Calculated properties

[PBEsol on r2SCAN geometries] amorphous silicon oxycarbide with 9% C and without H, containing one interstitial Ru atom, charge: 0, configurational average over supercells (remark: not checked against measurements; the glass is a bond-switching model; an electronic state is unsure; a saddle is unconfirmed): effective migration barrier over 10 Å, measured from the lowest site = 3.20 eV